Calculated properties

compound  space group  case  functional  remark  result  lab value
AsP3  Cm  sheet, 2 layers  r²SCAN+rVV10  -  computed E$_{gap}$ 1.28 eV  -
ZrS$_{2}$  Cmc2$_{1}$  -  r²SCAN+D3(BJ)  -  volume 23.0 Å3/atom  -
Fr$_{4}$IrO$_{4}$  C2/m  neutral oxygen monovacancy, 36-atom cell, from the pure elements  r²SCAN+D3(BJ)  not the ground state  formation enthalpy 3.93 eV  -
Mn6FeCo5  Immm  (001) surface, 5.9 Å film  HISS  -  computed E$_{gap}$ 0.00 eV  -
Al$_{7}$P$_{5}$As$_{2}$  R3m  germanium on the arsenic site (site 1 of 2), 1 in 8  HSE06  doubtful  computed widest DOS gap near the Fermi level E$_{F}$ 1.172 eV; cell spin magnetic moment 0.000 Bohr magnetons; largest atomic spin magnetic moment 0.000 Bohr magnetons  -
HfZrIr2Sn2  Pmn21  -  r2SCAN  -  formation energy from the elements -0.63 eV atom⁻¹  -
Ti$_{3}$VO$_{6}$  Pm  neutral titanium monovacancy (site 2 of 3), 30-atom cell, from the pure elements  PBEsol  doubtful  formation enthalpy 2.21 eV  -
ordered In$_{0.5}$Ga$_{0.5}$S$_{0.25}$Te$_{0.75}$(11-20) slab  R3m  4.1 Å film  PBEsol  -  mean nearest-neighbor separation 2.696 Å; distance between the top and bottom atomic planes of the slab 2.907 Å; minimum distance between any two atoms 2.506 Å  -
MgPSe3  -  Bi substituting for Se in a sheet, 1 in 24  r²SCAN+D3(BJ)  doubtful  ionization energy 5.64 eV  -
CaRuSn  -  slab model of the (100) surface, about 9 Å thick (on the ordered crystal's own axes), with Cd for the outermost Ca  r2SCAN  -  computed E$_{gap}$ 0.00 eV  -
Ir$_{3}$Pt  P4/mmm  nickel on the platinum site, 1 in 8  PBEsol  -  DOS within ~0.4 eV of E$_{F}$ 1.065 states/eV per atom  -
Ba$_{3}$SrNb$_{2}$O$_{9}$  P-3m1  rubidium on the barium site (12-fold site), 1 in 9  BEEF-vdW  -  cell spin magnetic moment 0.998 Bohr magnetons; largest atomic spin magnetic moment 0.117 Bohr magnetons  -
IrCo$_{2}$Pt  P4/nmm  copper on the platinum site, 1 in 8  r2SCAN  -  a-axis length 3.739 Å; lattice parameter c 7.422 Å; average distance from the impurity site to the 12 nearest atoms 2.685 Å; relative change in volume per atom -0.715 %  -
VRuCoPt  Pmmm  neutral ruthenium-on-vanadium antisite, 32-atom cell, from the pure elements  PBEsol  -  formation enthalpy 2.04 eV  -
ordered In$_{0.8}$Al$_{0.2}$P$_{0.4}$As$_{0.6}$(010) slab  Cm  6.3 Å film  PBEsol  -  conduction band minimum below the vacuum level 4.69 eV  -
AgSn$_{2}$As$_{3}$  Cc  -  PET-MAD-S 1.6 (machine-learned potential)  -  formation energy from the elements -0.02 eV atom⁻¹  -
HfNb3CN2  C2  B substituting for C, 1 in 5  r2SCAN  -  DOS within ~0.4 eV of E$_{F}$ 0.375 states/eV per atom  -
HfPt$_{7}$(100) slab  I4/mmm  7.9 Å film  PBEsol  -  DOS within ~0.2 eV of E$_{F}$ 0.981 states/eV per atom  -
Sc$_{3}$PdAg$_{2}$  P4/mmm  -  PBEsol  -  DOS within ~0.4 eV of E$_{F}$ 0.899 states/eV per atom  -
LaCuIn3  I4mm  -  WC  doubtful: it includes the strain energy of another functional's geometry  formation energy from the elements -0.36 eV atom⁻¹  -
La$_{2}$Ag$_{3}$CuAl$_{4}$  P-4m2  neutral lanthanum-on-aluminum antisite (site 1 of 3), 40-atom cell  r2SCAN  -  DOS within ~0.4 eV of E$_{F}$ 0.568 states/eV per atom  -
RbCl$_{2}$  I4/mmm  sulfur on the chlorine site (6-fold site), 1 in 20  v2-sregTM  -  cell spin magnetic moment 1.004 Bohr magnetons; largest atomic spin magnetic moment 0.396 Bohr magnetons  -
YScAs(100) slab  P4/nmm  8.1 Å film  HSE06  doubtful: it includes the strain energy of another functional's geometry  surface energy σ 1.22 J m-2  -
K$_{2}$MnCl$_{4}$Br$_{2}$  I4/mmm  -  HSE06  -  total magnetic moment per atom 0.33 μ_B/atom  -
B1 TaC  -  -  PBEsol  -  formation energy from the elements -0.69 eV atom⁻¹  formation enthalpy = -35 kcal/mol (298 K)
Cs$_{2}$AgAuCl$_{2}$Br$_{4}$  I4/mmm  selenium on the chlorine site, 1 in 8  r²SCAN+D4  doubtful  ΔE$_{sub}$ 2.63 eV  -
VCo$_{3}$Ni$_{4}$(100) slab  I4/mmm  8.6 Å film  BEEF-vdW  doubtful  total magnetic moment per atom 0.65 μ_B/atom  -
FrTl$_{3}$I$_{4}$  Cmmm  neutral thallium monovacancy (site 1 of 2), 32-atom cell  r2SCAN  -  computed widest DOS gap near the Fermi level E$_{F}$ 2.778 eV; computed HOMO-LUMO gap 0.000 eV  -
Nb$_{6}$IrAu  Pm-3  -  r2SCAN  -  volume 17.4 Å3/atom  -
VSiSb  P4/nmm  -  MS0  -  DOS within ~0.4 eV of E$_{F}$ 0.230 states/eV per atom  -
MnCo$_{4}$Al$_{5}$(110) slab  P4/mmm  8.0 Å film  PBEsol  -  total magnetic moment per atom 0.25 μ_B/atom  -
TaCo$_{2}$Al(110) slab  Fm-3m  4.2 Å film  r2SCAN  -  mean nearest-neighbor separation 2.423 Å; distance between the top and bottom atomic planes of the slab 2.138 Å; minimum distance between any two atoms 2.398 Å  -